r2SCAN predicts that CuGaZrS$_{3}$ (Cmcm) has an energy offset between the first and second valence bands of 0.25 eV.
r²SCAN+rVV10 gives Rb$_{2}$Ag$_{2}$ZrSe$_{3}$S (P1) an energy offset between the first and second valence bands of 0.15 eV.